Q: What does GAM give for La<sub>2</sub>PSb (space group #166)?
A: The average volume per atom is 32.2 Å^3/atom.

Q: What does HSE06+D3(BJ) give for Cd<sub>4</sub>Br<sub>3</sub>Cl<sub>5</sub> (space group #6)?
A: The average volume per atom is 25.8 Å^3/atom.